Simulation summary

## clean Ru(0001), surface Ru atom (bonded to 9 Ru, and to C of the adsorbate; level with the adsorbate-free surface's top heavy atom; one of 2 alike) beside intact adsorbed Mo(C6H6)2, coverage 0.99 per nm²
r2SCAN on r2SCAN+rVV10 geometries results
remark: partly dissociated, with a bond stretched by over 18%; at best metastable, as a reacted form is lower
Bader charge of Ru (ground state): 0.00 e
Bader charge of Ru (with the core hole, counting its charge): -0.27 e

## a-Al2O3 (7.2 OH/nm²), Ru atom (in a molecule with no bond to the surface; bonded to 7 C) of intact adsorbed tricarbonyl(1,3-cyclohexadiene)ruthenium, coverage 0.90 per nm²
r2SCAN on r2SCAN+rVV10 geometries results
remark: one small patch, and a learned potential made the glass; the surface is metastable, as it has a lower form
Bader charge of Ru (ground state): 0.73 e
Bader charge of Ru (with the core hole, counting its charge): 0.35 e
adsorbate's gain of Bader electrons with the core hole (which overstates the charge transfer): 0.06